DFT results

With r2SCAN ΔSCF on r2SCAN+rVV10 geometries, we obtain for an F atom (bonded to 2 Zn of the surface) of reacted XeF2 (split into FXe (on O) and F (on Zn)) on ZnO(10-10) (wurtzite), fluorinated, 11.9 F per square nanometre (areal coverage of 0.75 per square nanometer) (remark: its lab check passed, but had no case like this; the surface is metastable, as it has a lower form; other products may be lower) an EB(F 1s) (adsorbate-free surface E_vac = 0, calibrated to one experimental line) of 690.76 eV.
Calculations on a La–Y defect pair (La(Al)–Y(Al)) in alpha-aluminum oxide (R-3c) (charge +1, spin 1/2, about C1 symmetry, nucleus: O with 3 Al at 1.87 to 1.97 Å, 1 O at 2.12 Å and 1 Y at 2.51 Å, with the most spin) with HSE06 hybrid DFT yield a spin-up minus spin-down p occupation in the atom's PAW sphere of 0.406 electrons.
With r2SCAN+rVV10//rev-vdW-DF2, we obtain for Al(CH3CH(CH2)CH3)2(hfac) adsorbed on Al/Cu-terminated θ-CuAl2(101) (hfac: hexafluoroacetylacetonate) (remark: the same calculation in rev-vdW-DF2 missed its lab check; the surface itself rearranges) an E_ads (negative if bound) of -2.12 eV and a formation energy referenced to solid Al and gas-phase CH4, H2O, HF and H2 of 12.25 eV.
With r2SCAN meta-GGA, we obtain for an O atom (bonded to 3 In and 1 Zn at 1.97 to 2.26 Å) in amorphous mixed oxide of indium, gallium and zinc in the atomic proportions 3:1:1 (pristine, quenched model 5) (remark: such values missed their lab check; a learned potential made the glass; the sign means little, as η is near 1) a ¹⁷O NMR quadrupolar coupling parameter C_Q of -1.41 MHz and an EFG tensor asymmetry of 0.91.